Calculated properties

Within r2SCAN, the Sc_{Ta} defect (next to 2 Mo, 2 Ta and 4 W) in orthorhombic Ta₃W₃Mo₂ (space group No. 38) (1-in-12 replacement) is found to have a lattice parameter a of 4.535 Å, a unit-cell edge length b of 9.072 Å, a c of 6.422 Å, a doped-site bond distance d_avg, averaged over the 8 nearest neighbours of 2.809 Å and a volume change per atom of 0.372 %.
Within r2SCAN, monoclinic Ba₆Ag₅Ga (space group No. 12) is found to have a lattice parameter a of 10.03 Å, a unit-cell edge length b of 17.28 Å and a c of 5.761 Å.